DFT results

r²SCAN+rVV10 run on NaAg₅Br₆ in #12 finished: volume = 23.9 Å³/atom
r²SCAN run on Ta2Nb5V in I4/mmm finished: volume = 17.6 Å³/atom
r²SCAN run on NiRh₅ in #47 finished: volume = 13.3 Å³/atom
r²SCAN+rVV10 run on K₂TaBr₆ in #14 finished: volume = 31.2 Å³/atom
r²SCAN run on TmTaO4 in P2/c finished: volume = 11.8 Å³/atom
r²SCAN+rVV10 run on K₂AgIrCl₆ in #148 finished: volume = 24.0 Å³/atom
r²SCAN+rVV10 run on Sr₈NiAg₂ in #12 finished: volume = 43.0 Å³/atom
r²SCAN run on Ti₂Fe in #63 finished: volume = 14.4 Å³/atom
r²SCAN run on Rh₅Ga₂As in #55 finished: volume = 13.9 Å³/atom
r²SCAN run on Zr₂Se₂S in #15 finished: volume = 22.4 Å³/atom
r²SCAN run on CaMg₁₁Ag in #12 finished: volume = 23.3 Å³/atom
r²SCAN run on Ba₃Pd₄Ga₄ in #217 finished: volume = 23.6 Å³/atom
r²SCAN+rVV10 run on Fr₃Cu₃As₂ in #166 finished: volume = 31.0 Å³/atom
r²SCAN run on La₂Ir₃CuGa₄ in #115 finished: volume = 18.9 Å³/atom
r²SCAN run on Sr₃Mg₂In in #164 finished: volume = 35.3 Å³/atom
r²SCAN run on LaMgSi₂ in #141 finished: volume = 21.6 Å³/atom